Formula & Space group & System & Method & Remark & Result \\
\hline
gaseous Te(NMe2)2 & - & name: bis(dimethylamido)tellurium & B2GP-PLYP-D3(BJ)//ωB97X-D3(BJ) & not checked against measurements & vertical ionization energy 7.83 eV; adiabatic ionization energy 7.03 eV; adiabatic electron affinity 0.43 eV; anion vertical detachment energy 1.50 eV \\
organosilicate glass (SiCOH) with CH3/Si = 1/3 (Si$_{30}$C$_{10}$O$_{55}$H$_{30}$ model) & - & one NO molecule, at one cell's bottleneck, centred 1.8 Å from the nearest atom of the undisturbed glass, closest contact O to H 2.44 Å, at the transition state & r2SCAN+rVV10 & the glass is a bond-switching model; the search can miss sites where the gas takes an electron or reacts; the top is approximate, as no saddle converged & Bader charge of the molecule -0.01 e; share of the free molecule's spin that stays on it 0.99; bond length in the molecule 1.165 Å; largest displacement of an atom of the glass 1.11 Å; strain energy of the glass 0.11 eV \\
4H-carborundum & - & O interstitial defect neighboring B on the C site, 4H polytype, charge -1, Cs symmetry, local vibrational mode: the 2nd highest of 2 & PBEsol at r2SCAN's lattice & may lie within the host's longitudinal optical band & harmonic wavenumber 957 cm-1 \\
gaseous N,N'-di-tert-butylacetamidine (HtBu-amd) & - & C atom (bonded to 3 H and C; C-C 1.53 Å; the 3rd highest in binding energy of 3 such; one of 2 alike), isolated molecule & RPBE ΔSCF on r2SCAN+rVV10 geometries & - & core-level C 1s binding energy (from the vacuum level, calibrated to one measured line) 289.79 eV; core-level C 1s binding-energy shift (relative to C bonded to 4 H in gaseous CH4) -1.05 eV \\
platinum & Fm$\bar{3}$m, #225 & one chlorine atom captured by a single vacancy, vacancies in equilibrium, under 1 bar each of HCl and H2, if no compound forms & r2SCAN+rVV10 on rescaled r2SCAN geometries & not checked against measurements; run without spin, though r2SCAN would give the crystal moments & log10 of the solubility in Cl atoms per host atom (100 °C) -50.8; log10 of the solubility in Cl atoms per host atom (400 °C) -29.8; log10 of the solubility in Cl atoms per host atom (800 °C) -20.0 \\
gas-phase reaction MoCl5(PMe3) → MoCl5 + PMe3 & - & - & ωB97M(2)//PBE0-D3(BJ) & this method missed its lab check & bond dissociation enthalpy at 298 K 145.2 kJ/mol \\
Ir & Fm-3m & free-standing 1.77 nm thick (110) film, 13 atomic layers & PBEsol + non-self-consistent spin-orbit coupling on rescaled r2SCAN geometries & - & density of states at the Fermi level 1.07 states/(eV atom) \\
the reaction AlH2I* → AlHI* + H* on Cu(111) & - & - & r2SCAN+rVV10//rev-vdW-DF2 & this method puts whole depositions too far uphill; an adsorbate has partly split & reaction energy (each species adsorbed separately) -0.11 eV \\
BaAl$_{2}$ & Fd$\bar{3}$m, #227 & r2SCAN structure & r2SCAN meta-GGA & - & ballistic conductance per area (across the (001) plane) 0.495 ×10¹⁵ S/m²; ballistic conductance per area (across the (110) plane) 0.505 ×10¹⁵ S/m²; ballistic conductance per area (across the (111) plane) 0.506 ×10¹⁵ S/m² \\
monoclinic hafnium(IV) oxide & P2$_{1}$/c, #14 & Mo interstitial defect, net spin 1 μB at charge -3 and 0 μB at charge -4 & HISS & one charge is never the lowest (negative U); the host also self-traps holes; such values missed their lab check & emission width at 0 K (hole capture at charge -4) 0.40 eV \\
aqueous etching reaction in which HF acts with ethanoic acid to split the Si–N bond of Si(NHSiH$_{3}$)$_{2}$F-NHSiH$_{3}$ (a model cluster for Si3N4) & - & 3 further explicit waters, etchant at 1 mol/L, its parts already together, associative path & ωB97M-V/C-PCM//B3LYP-D4 & this method missed its lab check; ωB97M-V's Si-N barriers are far below those from measured etch rates & Gibbs energy barrier at 25 °C (largest rise from the reactants or any minimum reached first) 58.7 kJ/mol; log10 of the Eyring rate per bond in s⁻¹ (25 °C, 1 mol/L of preassociated etchant) 2.5 \\
Hf$_{0.5}$Zr$_{0.5}$O$_{2}$ (polar orthorhombic, Pca2_1) co-doped with La on 12.5% and Ge on 6.25% of cation sites, with charge-compensating vacancies on 3.12% of the O sublattice & - & stress-free, one quasi-random Hf13Zr13La4Ge2O62 cell, single domain, axis 1 the long one and 3 along the polarization as counted from fluorite & DFT-LDA & not checked against measurements; the polar phase is strongly distorted & piezoelectric constant d33 -1.4 pm/V; piezoelectric constant d31 2.9 pm/V; piezoelectric constant d32 -1.1 pm/V; piezoelectric constant d15 13.1 pm/V; piezoelectric constant d24 25.3 pm/V; piezoelectric constant d33,f of a clamped film (along c) -1.01 pm/V \\
(41$\bar{5}$4) twin interface in WC-type TaN & - & - & r2SCAN meta-GGA & not checked against measurements; a lower structure may exist & grain boundary energy 3.455 J/m²; excess volume per area 0.70 Å \\
near-interface oxygen vacancy in a-HfO$_{2}$/a-SiO$_{2}$, structural model 2 & - & 1.2 Å into the amorphous SiO2 from interface 1, total charge 0, reaction: Si-Si + a free H atom → Si• + H-Si, or a bridge of H & RPBE & one path at one site in one model; not checked against measurements & forward barrier 0.15 eV; reverse barrier 0.66 eV; reaction energy (final less initial state) -0.51 eV \\
adlayer of iPr-amd on Al/Ni-terminated NiAl(110) & - & 1.64 nm² cell, iPr-amd: N,N'-diisopropylacetamidinate & RPBE//rev-vdW-DF2 & not checked against measurements & mean formation energy per adsorbate (0.6 per nm², against CH4(g), NH3(g) and H2(g)) 8.67 eV; mean formation energy per adsorbate (1.2 per nm², against CH4(g), NH3(g) and H2(g)) 8.71 eV; mean formation energy per adsorbate (1.8 per nm², against CH4(g), NH3(g) and H2(g)) 9.35 eV \\
bare α-Al2O3(0001) & - & ordered monolayer of the carboxylic acid C7H6O2 (R-COOH → RCOO* + H*, R = phenyl, H* on a surface anion), 2.56 molecules per nm², 1 per cell & rev-vdW-DF2 & this kind of calculation missed its lab check; such changes were mostly too negative & change in work function on coating (the step in the vacuum level, with no band bending) -0.32 eV \\